K2In2SiGe3O12 (P1) / r2SCAN+D3(BJ) (remark: doubtful: it includes the strain energy of another functional's geometry) / KInGe2O6–KInSi2O6 mixing energy (C2/c endmembers as reference): 2.614 meV/atom